Calculated properties

[rev-vdW-DF2] orthorhombic PbLuAuS3 (lead lutetium gold sulfide) in Cmc2_1: ρ = 7.78 g/cm³
[G0W0 from HSE06] tetragonal MnGeO4 in I4_1md, start: HSE06: bandgap from single-shot GW on top of HSE06 = 2.69 eV, minimum spin-conserving direct band gap (HSE06+G0W0) = 3.01 eV, exchange splitting of the conduction band minimum from G0W0 on top of HSE06 = 0.00 eV, VBM spin splitting (G0W0, HSE06 starting point) = 0.00 eV
[DFT-r2SCAN] Sr2PO3F3 in Cc: formation enthalpy = -3.46 eV/atom
[r²SCAN+U] rhombohedral ScMoO3 (scandium molybdenum oxide) in R3c: energy relative to the most stable decomposition products = 28 meV atom⁻¹